With LAK on r²SCAN geometries, we obtain for an In atom (bonded to 6 O; 2.59 Å from the defect) at interstitial H (charge +1; as a hydroxyl; nearest metals In at 2.4 Å, Zn at 2.5 Å, Zn at 2.6 Å, In at 2.6 Å and In at 2.6 Å) in amorphous oxide with a metal composition of In:Ga:Zn = 3:1:1 (remark: such values missed their lab check, which had only other elements; a learned potential made the glass) a C_Q (e²qQ/h) of ¹¹⁵In of 134 MHz.